Computed values

gas-phase reaction AlMe2(OiPr) + NH3 → AlMe(NH2)(OiPr) + CH4 by PBE0-D3(BJ) (remark: not checked against measurements; the barrier from the reactants' complex may be much higher) -> activation enthalpy at 298 K (one step, from separated reactants) 13.0 kJ/mol, activation entropy at 298 K and 1 bar (one step, from separated reactants) -158 J/(mol K)
gas-phase reaction MoOF4 + SiH(NH2)3 → MoH(OSi(NH2)3)F4, second reactant: a molecular model of a hydride on nitride; surface modeled: silicon nitride by ωB97M-V//ωB97X-D3(BJ) (remark: not checked against measurements; another of the model's groups binds in the highest saddle, which may lie too low) -> activation enthalpy at 298 K (from separated reactants, singlet path) 65.0 kJ/mol
gas-phase proton-transfer reaction Al(CH3)3 + HCOOH → Al(HCOO)(CH3)2 + CH4 by CCSD(T)//ωB97X-D3(BJ) (remark: the same calculation in ωB97M-V missed its lab check on activation energies) -> activation enthalpy at 298 K (from separated reactants, singlet path) -73.7 kJ/mol
gas-phase proton-transfer reaction WOCl4 + H2O2 → WO(OOH)Cl3 + HCl by ωB97M-V//ωB97X-D3(BJ) (remark: this method missed its lab check on activation energies) -> activation enthalpy at 298 K (from separated reactants, singlet path) 18.3 kJ/mol
the gas-phase reaction SeH(NEt2) → SeH(NHEt) + C2H4 by ωB97M-V//PBE0-D3(BJ) (remark: not checked against measurements) -> activation enthalpy at 298 K (one step) 284.0 kJ/mol, Gibbs energy of activation at 298 K and 1 bar (one step) 281 kJ/mol, Gibbs energy of activation at 500 K and 1 bar (one step) 279 kJ/mol, Gibbs energy of activation at 700 K and 1 bar (one step) 276 kJ/mol
reaction SiH2I2(g) + SiH4(g) → SiH3SiH2I(g) + HI(g) by PBE0-D3(BJ)//ωB97X-D3(BJ) (remark: not checked against measurements) -> activation enthalpy at 298 K (from separated reactants, singlet path) 173.3 kJ/mol
gas-phase reaction Ru(tBu-amd)2(CO)2 + NH3 → Ru(NH2)(tBu-amd)(CO)2 + HtBu-amd, tBu-amd: N,N'-di-tert-butylacetamidinato by ωB97M-V//PBE0-D3(BJ) (remark: not checked against measurements; the saddle lies below the separated products; the barrier from the reactants' complex may be much higher) -> activation enthalpy at 298 K (one step, from separated reactants) 70.8 kJ/mol, Gibbs energy of activation at 298 K and 1 bar (one step, from separated reactants) 121 kJ/mol, Gibbs energy of activation at 500 K and 1 bar (one step, from separated reactants) 155 kJ/mol, Gibbs energy of activation at 700 K and 1 bar (one step, from separated reactants) 188 kJ/mol
gas-phase reaction HN(CH3)2 + Si(NH2)4 → NH3 + Si(NH2)3(N(CH3)2), second reactant: a molecular model of an amino group; surface modeled: silicon nitride by CCSD(T)//ωB97X-D3(BJ) (remark: not checked against measurements; part of the path wasn't followed, so the barrier may be higher) -> activation enthalpy at 298 K (from separated reactants, singlet path) 101.8 kJ/mol
vapor-phase ligand metathesis of TaBr5 with SiCl4 giving TaBr4Cl and SiBrCl3 by PW6B95-D3(BJ)//ωB97X-D3(BJ) (remark: not checked against measurements) -> activation enthalpy at 298 K (from separated reactants, singlet path) 80.5 kJ/mol
vapor-phase NH3 addition to WOCl4 producing W(NH2)(OH)Cl4 by ωB97M-V//ωB97X-D3(BJ) (remark: not checked against measurements) -> activation enthalpy at 298 K (from separated reactants, singlet path) 123.8 kJ/mol
the gas-phase reaction Ge(OEt)4 + H2S → Ge(OEt)3(SH) + EtOH by ωB97M(2)//PBE0-D3(BJ) (remark: not checked against measurements; the barrier from the reactants' complex may be much higher) -> activation enthalpy at 298 K (one step, from separated reactants) 76.2 kJ/mol
gas-phase reaction PH2(NEtMe) → PH2(NHMe) + C2H4 by ωB97M(2)//PBE0-D3(BJ) (remark: not checked against measurements) -> activation enthalpy at 298 K (one step) 287.6 kJ/mol
gas-phase reaction Sb(OtBu)3 + NH3 → Sb(NH2)(OtBu)2 + tBuOH by PBE0-D3(BJ) (remark: not checked against measurements; the barrier from the reactants' complex may be much higher) -> activation enthalpy at 298 K (one step, from separated reactants) 42.7 kJ/mol, activation entropy at 298 K and 1 bar (one step, from separated reactants) -157 J/(mol K)
gas-phase reaction SiH2I2 → SiHI + HI by ωB97M-V//PBE0-D3(BJ) (remark: this method missed its lab check on main-group barriers; the saddle lies below the separated products) -> activation enthalpy at 298 K (one step) 238.7 kJ/mol
gas-phase reaction AlH2(MeCp) → AlH + MeCpH, MeCpH: 1-methylcyclopentadiene by CCSD(T)//PBE0-D3(BJ) (remark: the same calculation in ωB97M-V missed its lab check on main-group barriers; a bond opens before this saddle, over an unknown barrier) -> activation enthalpy at 298 K (one step) 212.3 kJ/mol
gas-phase reaction InH2(tBu) → InH3 + Me2C=CH2 by ωB97M(2)//PBE0-D3(BJ) (remark: not checked against measurements) -> activation enthalpy at 298 K (one step) 151.0 kJ/mol
gas-phase reaction PH2(NiPr2) → PH + HNiPr2 by r2SCAN-D4//PBE0-D3(BJ) (remark: not checked against measurements; the products need a change of spin) -> activation enthalpy at 298 K (one step) 198.5 kJ/mol
gas-phase reaction between MoCl4 and SiH3 yielding MoCl3 and SiH3Cl by abstraction by PW6B95-D3(BJ)//ωB97X-D3(BJ) (remark: the same calculation in ωB97M-V missed its lab check on activation energies) -> activation enthalpy at 298 K (from separated reactants, quartet path) -50.5 kJ/mol
gas-phase reaction Se(NEtMe)2 → SeH(NEtMe) + MeN=CHMe by PBE0-D3(BJ) (remark: not checked against measurements) -> activation enthalpy at 298 K (one step) 173.6 kJ/mol, activation entropy at 298 K and 1 bar (one step) 1 J/(mol K)
the gas-phase protolysis PtCl2(CO)2 + HCOOH → Pt(HCOO)Cl(CO)2 + HCl by ωB97M-V//ωB97X-D3(BJ) (remark: this method missed its lab check on activation energies) -> activation enthalpy at 298 K (from separated reactants, singlet path) 35.0 kJ/mol
vapor-phase ligand metathesis of WF6 with Al(C2H5)3 giving W(C2H5)F5 and Al(C2H5)2F by PW6B95-D3(BJ)//ωB97X-D3(BJ) (remark: not checked against measurements) -> activation enthalpy at 298 K (from separated reactants, singlet path) 7.8 kJ/mol
the gas-phase reaction Ru(EtCp)Me(CO)2 + SiH4 → Ru(EtCp)H(CO)2 + SiH3Me by ωB97M-V//PBE0-D3(BJ) (remark: not checked against measurements; oxidative addition wasn't searched) -> activation enthalpy at 298 K (one step, from separated reactants) 223.2 kJ/mol, Gibbs energy of activation at 298 K and 1 bar (one step, from separated reactants) 265 kJ/mol, Gibbs energy of activation at 500 K and 1 bar (one step, from separated reactants) 296 kJ/mol, Gibbs energy of activation at 700 K and 1 bar (one step, from separated reactants) 327 kJ/mol
gas-phase reaction between Al(C2H5)3 and OH yielding Al(CH3CH)(C2H5)2 and H2O by abstraction by r2SCAN-D4//ωB97X-D3(BJ) (remark: the same calculation in ωB97M-V missed its lab check on activation energies; the saddle lies below the separated products) -> activation enthalpy at 298 K (from separated reactants, doublet path) -161.7 kJ/mol
gas-phase reaction Sb(NEt2)3 + NH3 → Sb(NH2)(NEt2)2 + HNEt2 by ωB97M-V//PBE0-D3(BJ) (remark: not checked against measurements; the barrier from the reactants' complex may be much higher) -> activation enthalpy at 298 K (one step, from separated reactants) 77.6 kJ/mol, Gibbs energy of activation at 298 K and 1 bar (one step, from separated reactants) 128 kJ/mol, Gibbs energy of activation at 500 K and 1 bar (one step, from separated reactants) 161 kJ/mol, Gibbs energy of activation at 700 K and 1 bar (one step, from separated reactants) 193 kJ/mol
gas-phase reaction WF6 + HOSiH2OSiH2OH → W(OSiH2OSiH2OH)F5 + HF, second reactant: a molecular model of a pair of neighbouring silanols; surface modeled: silica by PBE0-D3(BJ)//ωB97X-D3(BJ) (remark: not checked against measurements; a proton relay through the neighboring OH wasn't searched, and can be far lower) -> activation enthalpy at 298 K (from separated reactants, singlet path) 48.6 kJ/mol
gas-phase reaction CH3CH2OH + Si(NH2)4 → NH3 + Si(NH2)3(OCH2CH3), second reactant: a molecular model of an amino group; surface modeled: silicon nitride by CCSD(T)//ωB97X-D3(BJ) (remark: not checked against measurements) -> activation enthalpy at 298 K (from separated reactants, singlet path) 67.6 kJ/mol
the gas-phase reaction PH2(SMe) → PH + MeSH by PBE0-D3(BJ) (remark: not checked against measurements; the saddle lies below the separated products; the products need a change of spin) -> activation enthalpy at 298 K (one step) 214.5 kJ/mol, activation entropy at 298 K and 1 bar (one step) 7 J/(mol K)
the gas-phase reaction Zn(OEt)2 + NH3 → Zn(NH2)(OEt) + EtOH by ωB97M(2)//PBE0-D3(BJ) (remark: not checked against measurements; the saddle lies below the separated products; the reactants first form a complex; the barrier from the reactants' complex may be much higher) -> activation enthalpy at 298 K (one step, from separated reactants) -3.3 kJ/mol
the gas-phase reaction BiF3 + NH3 → BiF2(NH2) + HF by ωB97M(2)//PBE0-D3(BJ) (remark: not checked against measurements; the saddle lies below the separated products; the barrier from the reactants' complex may be much higher) -> activation enthalpy at 298 K (one step, from separated reactants) 13.5 kJ/mol
gas-phase reaction P(NHMe)3 → PH(NHMe)2 + HN=CH2 by r2SCAN-D4//PBE0-D3(BJ) (remark: not checked against measurements) -> activation enthalpy at 298 K (one step) 248.1 kJ/mol
gas-phase reaction Ir(acac)(CO)2 + H2 → IrH(CO)2 + Hacac, acac: acetylacetonato by r2SCAN-D4//PBE0-D3(BJ) (remark: not checked against measurements; the saddle lies below the separated products; oxidative addition wasn't searched) -> activation enthalpy at 298 K (one step, from separated reactants) 128.0 kJ/mol
gas-phase reaction SiMe(OMe)3 + HF → SiF(OMe)3 + CH4 by r2SCAN-D4//PBE0-D3(BJ) (remark: not checked against measurements; the barrier from the reactants' complex may be much higher) -> activation enthalpy at 298 K (one step, from separated reactants) 114.4 kJ/mol